| Crystal | Symmetry | Functional | Remark | Calculated band gap [eV] |
|---|---|---|---|---|
| V9Mo2 | C2/m | r2SCAN | - | 0.00 |
| C4H14Cl4CuN2 | P21/c | HSE06 | - | 2.93 |
| Ti2Te | C2/m | HSE06 | - | 0.00 |
| C11H10O4 | P-1 | HSE06 | - | 3.22 |
| Fr4AgBr3 | Cmmm | r²SCAN+rVV10 | - | 2.07 |
| Eu2TeI2 | R-3m | HSE06 | - | 1.97 |
| La2SnCl2 | P-3m1 | r²SCAN+rVV10 | - | 0.57 |
| AgIn4Ga5 | C2 | HSE06 | - | 0.00 |
| Ce3PN5 | I4/mcm | HSE06 | - | 0.20 |
| GaPH4Cl4 | I41/a | r²SCAN+rVV10 | - | 4.98 |
| IrNb3S8 | C2/m | HSE06 | - | 0.00 |
| Sr2Ca3Ge4 | P21/c | HSE06 | - | 0.00 |
| Fr2NaEuI6 | Fm-3m | HSE06 | - | 0.44 |
| AgScTe3 | P21/m | r²SCAN+rVV10 | - | 0.00 |
| AuRhF6 | R-3 | HSE06 | - | 1.48 |
| Na3Ba(O2)4 | I4/mmm | HSE06 | - | 0.00 |
| FeCu5Al2 | P4/mmm | r2SCAN | - | 0.00 |
| TiVAt6 | P-31m | r²SCAN+rVV10 | - | 0.57 |
| Au2GeV2Se4 | P21/c | HSE06 | - | 0.00 |
| Ba8Sb4OF2 | I4/mmm | HSE06 | - | 1.13 |
| TiCuAl | Cmcm | r2SCAN | - | 0.00 |
| Li4OsH6 | R-3c | GW (G0W0 from r²SCAN) | - | 4.68 |
| ordered Cs1.5Rb0.5AuAs | Pm | HSE06 | - | 1.36 |
| LiInZrBr6 | P-31c | HSE06 | - | 2.12 |
| DyY2In3Te6 | C2/m | HSE06 | 4f levels left out | 0.21 |
| C6H6N2O | P21/c | HSE06 | - | 4.62 |
| Li2PbThS4 | P2/m | HSE06 | - | 2.15 |
| Ba4NiAu | C2/c | r2SCAN | - | 0.00 |
| HfNb2Pd5Pt4 | I4/mmm | r2SCAN | - | 0.00 |
| TlPb2YCl8 | P2/m | HSE06 | - | 4.02 |
| Na2LiBO3 | C2 | HSE06 | - | 5.44 |
| GdMgFe2O6 | P1 | HSE06 | - | 1.28 |